DFT results

1. (115)-oriented intermetallic Pd$_5$Au$_4$Sn surface (P$\bar{4}$m2): r2SCAN adsorption energy of O by r2SCAN 1.42 eV, adsorption energy of OOH by r2SCAN 3.79 eV, adsorption energy of O less that of OOH by r2SCAN -2.37 eV
2. (110)-oriented L21 Co$_2$TaGa surface, slab: large: r2SCAN adsorption energy of O by r2SCAN -1.98 eV
3. (001)-oriented intermetallic Ni$_3$Pd surface (C2/m), slab: large: r2SCAN adsorption energy of O by r2SCAN 0.37 eV
4. Co5Pt4 (P4/mmm), (301) surface: r2SCAN adsorption energy of O by r2SCAN -0.31 eV
5. (001)-oriented intermetallic PdPtAu surface (P4/nmm), slab: large: r2SCAN adsorption energy of O by r2SCAN 2.93 eV, adsorption energy of OOH by r2SCAN 4.53 eV, adsorption energy of O less that of OOH by r2SCAN -1.60 eV
6. (0001)-oriented intermetallic MnNi$_2$Sn$_2$ surface (P$\bar{3}$m1): r2SCAN adsorption energy of O by r2SCAN 0.80 eV
7. (0001)-oriented intermetallic ZrPt$_3$ surface (P6$_3$/mmc): r2SCAN adsorption energy of O by r2SCAN 0.17 eV, adsorption energy of CO by r2SCAN -1.46 eV, adsorption energy of O less that of CO by r2SCAN 1.63 eV
8. MoGaGe (molybdenum gallium germanide) (Pnma), (001) surface: r2SCAN adsorption energy of O by r2SCAN 0.18 eV, adsorption energy of C by r2SCAN 2.63 eV, adsorption energy of C less that of O by r2SCAN 2.46 eV
9. (111)-oriented intermetallic Co$_2$RhPt surface (P4/mmm): r2SCAN adsorption energy of O by r2SCAN 0.01 eV
10. Co2NiPt3 (C2/m), (110) surface, slab: large: r2SCAN adsorption energy of O by r2SCAN -0.34 eV
11. (0001)-oriented intermetallic Ni$_{43}$Au$_{14}$Al$_2$ surface (P$\bar{3}$): r2SCAN adsorption energy of O by r2SCAN 2.83 eV, adsorption energy of OOH by r2SCAN 4.39 eV, adsorption energy of O less that of OOH by r2SCAN -1.56 eV
12. (0001)-oriented Pd$_2$Pt$_5$Hg$_2$Bi$_4$Te$_2$ surface (R$\bar{3}$m): r2SCAN adsorption energy of O by r2SCAN 1.99 eV, adsorption energy of OOH by r2SCAN 3.86 eV, adsorption energy of O less that of OOH by r2SCAN -1.87 eV